At the transition-state theory on ωB97M-V//r2SCAN+rVV10 level, the reaction O-H* + Si2Cl6 → O-Si(SiCl3)Cl2* + HCl (first ligand exchange; SiCl3 = trichlorosilyl) on SiO2(101) surface (α-cristobalite) bearing 4.9 OH/nm² as single silanols (1.63 nm² cell) (remark: r2SCAN+rVV10 missed its lab check on barriers) shows a log10 of the rate constant of crossing the barrier in s⁻¹ (from the adsorbed state, 300 °C) of 5.2 and a log10 of the rate constant of crossing the barrier in s⁻¹ (from the adsorbed state, 400 °C) of 6.2. According to transition-state theory on HSE06-D3(BJ)//r2SCAN+rVV10, the reaction NH2* + HCOOH → O2CH* + NH3 (surface group's replacement) on β-Si3N4(10-10) terminated with 4.5 NH2 and 4.5 NH groups per nm² (1.32 nm² cell) (remark: not checked against measurements; a barrierless path may exist) has a log10 of the rate constant of crossing the barrier in s⁻¹ (from the adsorbed state, 400 °C) of 3.6. At the transition-state theory on rev-vdW-DF2//r2SCAN+rVV10 level, the reaction PH3(g) → PH2* + H* (dissociative adsorption) at two neighbouring rebonded atoms at a step's foot (bare Ge and bare Ge) on otherwise H-terminated Si(001)-(2×1) with rebonded SB steps (4.73 nm² cell) (remark: r2SCAN+rVV10 missed its lab check on barriers) shows a log10 of the rate constant of crossing the barrier in s⁻¹ (from the adsorbed state, 400 °C) of 10.7, a log10 of the rate constant of crossing the barrier in s⁻¹ (from the adsorbed state, 600 °C) of 11.1, a log10 of the rate constant of crossing the barrier in s⁻¹ (from the adsorbed state, 800 °C) of 11.3 and a log10 of the rate constant of crossing the barrier in s⁻¹ (from the adsorbed state, 1000 °C) of 11.4. According to transition-state theory on HSE06-D3(BJ)//r2SCAN+rVV10, the reaction SiH2Cl* → SiH2* + Cl* (decomposition of an adsorbed fragment; the group's Cl moves to a surface Si atom that is three or more bonds from its site, and its Si atom bonds to a surface Si atom that is two bonds from its site) at the two atoms of one dimer (Si-SiH2Cl and Si-Cl) on otherwise clean silicon (001)-(2×1) surface (2.36 nm² cell) (remark: r2SCAN+rVV10 missed its lab check on barriers; a state with two lone dangling bonds may have a lower, spin-polarized form) has a log10 of the rate constant of crossing the barrier in s⁻¹ (400 °C) of 7.1, a log10 of the rate constant of crossing the barrier in s⁻¹ (600 °C) of 8.2, a log10 of the rate constant of crossing the barrier in s⁻¹ (800 °C) of 8.8 and a log10 of the rate constant of crossing the barrier in s⁻¹ (1000 °C) of 9.3. At the transition-state theory on HSE06-D3(BJ)//r2SCAN+rVV10 with a ωB97M-V cluster correction level, the etch step (*Ge)GeCl3 → *GeCl + GeCl2(g) (GeCl2 leaving; once the site has reacted with 2 Cl2) on (2×1)-reconstructed Ge(100) carrying one Cl on every dimer atom (1.28 nm² cell) (remark: r2SCAN+rVV10 missed its lab check on barriers; includes the strain of a crowded layer) shows a log10 of the rate constant of crossing the barrier in s⁻¹ (25 °C) of 3.6, a log10 of the rate constant of crossing the barrier in s⁻¹ (250 °C) of 7.5 and a log10 of the rate constant of crossing the barrier in s⁻¹ (600 °C) of 9.6.